crystal; space group; method; remark; ΔH_mix relative to LiScTi2O6 (Pmc21) and LiScRu2O6 (Pmc21) [meV atom⁻¹]
Li2Sc2TiRu3O12; P1; SevenNet-l3i5 (machine-learned potential); doubtful: the cell and its end members may not have kept one structure; 10.61